Simulation summary

Task: estimate the r²SCAN+SOC result for P replacing S in Ti3AgS6 [P-31c] (sublattice concentration 1/24).
Answer: N(E) within ~0.4 eV of E_F 0.391 states/eV per atom

Q: What does HSE06 give for Y4Ag [I4/m]?
A: The N(E) within ~0.4 eV of E_F is 0.993 states/eV per atom.

Q: What does r²SCAN give for Ga substituting for Si (site 5 of 5) in W3Si5C8 [Cm] (1 in 10)?
A: The length of lattice vector a is 19.96 Å, the b-axis length is 3.215 Å, the c is 5.848 Å, the average distance from the dopant site to its 4 nearest neighbors is 1.972 Å and the volumetric strain based on volume per atom is 1.292 %.

Q: What does LDA give for a (110) film of Cr4Al (roughly 9 Å in thickness, a {310} face of the cubic parent, outermost chromium substituted with manganese) (remark: doubtful)?
A: The magnetic moment per atom is 0.3 μB per atom.

Task: estimate the HSE06 result for the Au3CuIn(110) surface [P2_1/c] (8.7-Å-thick slab) (remark: doubtful: it includes the strain energy of another functional's geometry).
Answer: γ_surf 0.9 J/m2

Task: estimate the r²SCAN result for the HfAuN(100) surface [I4/mmm] (5.8-Å-thick slab).
Answer: calculated E_g 0.0 eV

Task: estimate the LDA result for 1T-ZrTe2.
Answer: N(E) within ~0.4 eV of E_F 0.347 states/eV per atom

Q: What does vdW-DF3-opt1 give for the (110) surface of TaMo2 [P4/mmm] (6.7 Å film)?
A: The electron work function is 4.8 eV.

Q: What does PBE0 give for a neutral vacancy on the Al sublattice (site 3 of 4) in Al6PAs5 [Cm] (periodic cell with 36 atoms) (remark: doubtful: differences from other cells or methods may come from unequal k-meshes, smearings or other settings)?
A: The calculated largest gap near E_F is 1.122 eV, the calculated ε(lowest unoccupied) − ε(highest occupied) is 1.122 eV, the total spin magnetic moment of the cell is 3 Bohr magnetons and the maximum atom-resolved spin moment is 0.294 Bohr magnetons.

Task: estimate the r²SCAN+rVV10 result for a sheet of CoTeBr [C2/m] (1 layer).
Answer: ionisation energy 5.6 eV

Task: estimate the HSE06 result for the (110) surface of SrIn2I4 [C2/m] (13.3 Å film).
Answer: average nearest-neighbour interatomic distance 3.194 Å, vertical distance between the film's topmost and bottommost nuclei 11.92 Å and closest atom–atom distance 3.153 Å

Task: estimate the PBEsol result for a (100) film of MnAu3 (about 8 Å thick, with Cu for the outermost Au).
Answer: magnetic moment per atom 1.1 μB per atom

Q: What does vdW-DF give for Li replacing Ni (site 3 of 4) in Ti2Co3Ni4Al5 [P4mm] (x_Li = 25%)?
A: The N(E) within ~0.4 eV of E_F is 0.673 states/eV per atom, the spin polarization ratio near the Fermi energy is 2.81 %, the total spin magnetic moment of the cell is 0.377 Bohr magnetons and the maximum atom-resolved spin moment is 0.306 Bohr magnetons.

Q: What does HSE06+D3 give for a sheet of PtSSe [Cm] (2 layers)?
A: The calculated lowest direct band-gap energy E_dir is 1.504 eV.

Task: estimate the HISS result for the Zr6NbRh5(001) surface [Immm] (20.6-Å-thick slab).
Answer: N(E) within ~0.2 eV of E_F 0.488 states/eV per atom

Task: estimate the r²SCAN result for Hf2CoCuGe2 [P3m1].
Answer: average volume per atom 16 A^3/atom

Task: estimate the HSE06 result for the (010) surface of LaTaN2O [Pbcm] (11.2 Å film).
Answer: EA 3.2 eV

Task: estimate the r²SCAN+D3(BJ) result for Bi2IBr5 [P1].
Answer: average distance d_avg from I to the 2 nearest atoms 3.054 Å

Task: estimate the AM05 result for a neutral vacancy on the Al sublattice (site 3 of 4) in InGa2Al5N8 [Pmm2] (32-atom host supercell, chemical potentials taken from the elemental phases) (remark: doubtful: it includes the strain energy of another functional's geometry).
Answer: defect formation enthalpy ΔH_f 6.8 eV

Task: estimate the HISS result for the (010) surface of YAsS [Pnma] (7.5 Å film).
Answer: ionisation energy 5.4 eV

Task: estimate the TASK result for a neutral Se-on-Pb antisite defect (next to 2 S, 1 Se and 3 Te) in Pb5S2SeTe2 [C2/m] (periodic cell with 30 atoms).
Answer: calculated largest gap near E_F 0.814 eV and calculated ε(lowest unoccupied) − ε(highest occupied) 0.814 eV

Task: estimate the r²SCAN result for the Pd6AuIn5(001) surface [Immm] (6.8-Å-thick slab).
Answer: average nearest-neighbour interatomic distance 2.754 Å, vertical distance between the film's topmost and bottommost nuclei 5.053 Å and closest atom–atom distance 2.694 Å

Q: What does r²SCAN+SOC give for a neutral Pt-on-Hf antisite defect in HfPtNiZn [F-43m] (32-atom host supercell, chemical potentials taken from the elemental phases)?
A: The defect formation enthalpy ΔH_f is 1.8 eV.

Q: What does HSEsol give for 4H(b)-TaSe2?
A: The N(E) within ~0.4 eV of E_F is 0.456 states/eV per atom.

Task: estimate the r²SCAN result for the BaSnCuSe3(010) surface [P2_1/m] (8.3-Å-thick slab).
Answer: ionisation energy 4.1 eV

Q: What does r²SCAN+rVV10 give for Cr3GaTiSe8 [R3m]?
A: The maximum atom-resolved spin moment is 2.983 Bohr magnetons.

Q: What does PBEsol give for the La3Ni2Si3(010) surface [Cmcm] (10.9-Å-thick slab)?
A: The γ_surf is 0.9 J/m2.

Q: What does PBEsol give for C replacing O (3-fold site) in CaPt2AuO6 [C2/m] (sublattice concentration 1/18)?
A: The length of lattice vector a is 7.219 Å, the b-axis length is 10.25 Å, the c is 3.301 Å, the average distance from the dopant site to its 3 nearest neighbors is 1.946 Å and the volumetric strain based on volume per atom is 0.264 %.

Task: estimate the r²SCAN result for P replacing O (site 2 of 2) in six-layer hexagonal BaRuO3 (sublattice concentration 1/18).
Answer: length of lattice vector a 5.782 Å, c 14.27 Å, average distance from the dopant site to its 2 nearest neighbors 2.065 Å and volumetric strain based on volume per atom 4.269 %

Task: estimate the LDA result for a neutral vacancy on the Mo sublattice in HfMoSi4 [P4/mmm] (periodic cell with 24 atoms).
Answer: N(E) within ~0.4 eV of E_F 0.400 states/eV per atom

Q: What does PBEsol give for a neutral vacancy on the Co sublattice in ZrCoSi3 [Cmmm] (periodic cell with 50 atoms)?
A: The N(E) within ~0.4 eV of E_F is 0.309 states/eV per atom.

Q: What does PBEsol give for Co replacing Ni in L21 VNi2Al (sublattice concentration 1/16)?
A: The N(E) within ~0.4 eV of E_F is 1.065 states/eV per atom, the spin polarization ratio near the Fermi energy is 0.39 % and the maximum atom-resolved spin moment is 0.845 Bohr magnetons.